LDA gives NiPtCo2Al8 (P422) (remark: doubtful: it includes the strain energy of another functional's geometry) an energy of mixing from PtCoAl4 and NiCoAl4 in the I422 structure of -1.783 meV/atom.